Simulation summary

r2SCAN gives BaTi4N4 (space group Cmmm) a volume of 15.6 Å³ per atom.